Calculated properties

Compound; System; Method; Remark; Bader charge on N in the ground state [e]; Bader charge of N with the core hole (hole charge included) [e]; Bader electron gain ΔN of the adsorbate in response to core ionization (overestimates the transferred charge)
β-Si3N4 (0001) with surface densities of 6.0 nm⁻² for NH2 and 6.0 nm⁻² for NH; "N atom (in C2H11AlHfN3; bonded to H, Al and Hf; donating an H bond to N) of the adsorbed product of the step Hf-N-H* + AlMe3 → Hf-N-AlMe2* + CH4 (earlier: HfCl4 binds at N-H and loses Cl as HCl, then NH3 replaces the grafted group's Cl with NH2, releasing HCl (three times)), adsorbate coverage of 0.67 per nm²"; r2SCAN on r2SCAN+rVV10 geometries; the product may have lower forms; -1.74; -1.43; 0.22